Calculated properties

At the ωB97M-V/SMD//B3LYP-D4 level, the first transition state in the aqueous cleavage of the Si-Sb bond of Si(OH)3-SbH2 (a cluster model of antimony-doped silicon) by F⁻ (3 further explicit waters, etchant at 1 mol/L, associative path; at this point: Si-F forms) shows a Wiberg bond index (WBI) for the Si-Sb bond to the departing group of 0.87, an IAO atomic charge at the Si centre of 1.54 e, an intrinsic atomic orbital (IAO) charge of the departing antimony of 0.07 e and a WBI(Si–F, forming) of 0.22.